Calculated properties

Within r2SCAN, Rb6Ba2CaI12 in R-3, #148 is found to have a net magnetic moment μ of 0.0 μB per atom.
CsMn2SbBr2 in P-1, #2 was studied in r2SCAN, where its net magnetic moment μ equals 0.0 μB per atom.
LiInSe2 in Pmc21 was studied in r²SCAN+rVV10, where its net magnetic moment μ equals 0.0 μB per atom.
IrAlH6 in P312 was studied in r2SCAN, where its net magnetic moment μ equals 0.0 μB per atom.
SnVO3F in Pmn2_1, #31 was studied in r²SCAN+rVV10 (remark: the magnetic order is undecided), where its net magnetic moment μ equals 0.3 μB per atom.
CrSi3 in C2/m was studied in r2SCAN (remark: the magnetic order is undecided), where its net magnetic moment μ equals 0.1 μB per atom.
Ba3Cu2O5 in P4/mmm was studied in r2SCAN, where its net magnetic moment μ equals 0.0 μB per atom.
IrV2O6 in P-31m, #162 was studied in r²SCAN+U, where its net magnetic moment μ equals 0.1 μB per atom.
Within optB86b-vdW, SrB2O3(OH)2 in P2_1/c, #14 is found to have a net magnetic moment μ of 0.0 μB per atom.
Within r²SCAN+U, Cu2Cr2GeO6 in C2/m, #12 is found to have a net magnetic moment μ of 0.0 μB per atom.
Within r2SCAN, TiCN2 in R-3m, #166 is found to have a net magnetic moment μ of 0.0 μB per atom.
Fe2RuGe7 in I4/mmm was studied in r2SCAN, where its net magnetic moment μ equals 0.0 μB per atom.
Within r²SCAN+U+rVV10, CoSn2O6 in P2_1, #4 is found to have a net magnetic moment μ of 0.1 μB per atom.
Sr4Be3Si20 in Pm-3n was studied in r2SCAN, where its net magnetic moment μ equals 0.0 μB per atom.
Within r2SCAN, BaNdV2O6 in P4/mmm, #123 (remark: 4f moments left out; the magnetic order is undecided) is found to have a net magnetic moment μ of 0.0 μB per atom.
Hf4Nb2Mn7 in R-3m, #166 was studied in r2SCAN, where its net magnetic moment μ equals 0.2 μB per atom.
Within r2SCAN, HgF2 in P4_2/mnm, #136 is found to have a net magnetic moment μ of 0.0 μB per atom.
Zr2S5 in P2_1/m, #11 was studied in r²SCAN+rVV10, where its net magnetic moment μ equals 0.0 μB per atom.
Within r2SCAN, Ti2ReIr in P4/mmm is found to have a net magnetic moment μ of 0.0 μB per atom.
Within PBEsol, Ca2CoPd2Si in C2/m, #12 is found to have a net magnetic moment μ of 0.0 μB per atom.
NiO2 in R-3m, #166 was studied in r²SCAN+U, where its net magnetic moment μ equals 0.0 μB per atom.
Within r2SCAN, Na3LiFe4O12 in R3 is found to have a net magnetic moment μ of 0.0 μB per atom.
Within r²SCAN+rVV10, TlGaSe2 in C2/c, #15 is found to have a net magnetic moment μ of 0.0 μB per atom.
Cs4CuGaTe4 in P-1, #2 was studied in r²SCAN+rVV10, where its net magnetic moment μ equals 0.0 μB per atom.
Within r2SCAN, Ta3Mn3C in P4/mmm, #123 is found to have a net magnetic moment μ of 0.5 μB per atom.
Within r2SCAN, Zr2AuIn2 in I4/mmm, #139 is found to have a net magnetic moment μ of 0.0 μB per atom.
Within r2SCAN, MnSiO4 in I4_1md, #109 is found to have a net magnetic moment μ of 0.0 μB per atom.
Within r²SCAN+U, CoFe2ScIn2AlO10 in R3m, #160 is found to have a net magnetic moment μ of 0.0 μB per atom.
CaAgSe2 in Cm was studied in r2SCAN, where its net magnetic moment μ equals 0.0 μB per atom.
Within r2SCAN, BaNiC in P21/m is found to have a net magnetic moment μ of 0.1 μB per atom.
Fe4S3 in Pna21 was studied in r²SCAN+rVV10, where its net magnetic moment μ equals 0.0 μB per atom.
Within r2SCAN, ThCo2Si2 in I4/mmm, #139 is found to have a net magnetic moment μ of 0.3 μB per atom.